Computed values

PBEsol predicts that the Mo1 Si6 W2 (001) surface in C222 (19.8 Å thick film) has a workfunction of 4.29 eV.
PBE predicts that a thin film exposing the (001) face of Sb1 Sc1 (~12 Å thick, outermost Sc replaced by Al) has a workfunction of 5.06 eV.
PBEsol predicts that a thin film exposing the (110) face of Ta (~9 Å thick, outermost Ta replaced by Ti) has a workfunction of 3.90 eV.
r2SCAN predicts that the As1 Cu1 Si1 Zr1 (100) surface in P4/nmm (3.6 Å thick film) has a workfunction of 4.77 eV.
PBE predicts that the Dy1 Fe2 Ge2 (100) surface in I4/mmm (4.0 Å thick film) has a workfunction of 4.12 eV.
PBEsol gives the Bi1 Ga1 (100) surface in P4/nmm (4.7 Å thick film) a workfunction of 3.97 eV.
r2SCAN predicts that the Hf1 N2 V1 (11-20) surface in P-6m2 (5.9 Å thick film) has a workfunction of 3.82 eV.
PBEsol+U gives a two-dimensional structure of Cu1 O2 Sn1 in P4mm (1 layer thick) (remark: doubtful) a workfunction of 5.39 eV.